Task: estimate the r2SCAN+U result for MoSbO4 (P-42_1m).
Answer: net magnetic moment μ 0.0 Bohr magnetons per atom

Task: estimate the r2SCAN+U result for MnFeO2 (C2/m).
Answer: maximum on-site magnetic moment 4.17 μB, magnetization 0.00 T and energy change from FM to the most stable non-FM ordering -58 meV per magnetic atom

Q: What does r2SCAN give for ZnMoN2 (R3m)?
A: The G is 117 GPa and the Young's modulus E is 305 GPa.

Task: estimate the r2SCAN result for Y2Zn2TaN5 (Cm).
Answer: formation energy from the elements -1.1 eV/atom